Within PBE+D3(BJ), SnTaTe4 (P2/m) is found to have a crystal density of 7.668 g/cc, a mean nearest-neighbour distance of 2.819 Å, a length of lattice vector a of 6.278 Å, a b-axis lattice constant of 3.768 Å, a c of 7.429 Å and an interaxial angle β in the conventional cell of 93.43 °.
α-AlLiO2 (R-3m) (ε_biax = -0.5% in the (0001) plane) was studied in rigid-ion Morse (force field), where its energy relative to the unstrained structure equals 0.656 meV/atom and its ⟨σ∥⟩ (tension positive) equals -2.671 GPa.
Within PBEsol, SrHfS3 (P4mm) is found to have a length of lattice vector a of 4.909 Å, a c of 4.996 Å, a crystal density of 4.998 g/cc and a mean nearest-neighbour distance of 2.559 Å.
KLaHf2O6 (I-42m) was studied in PBE (remark: doubtful), where its CBM effective mass equals 2.27 m_0.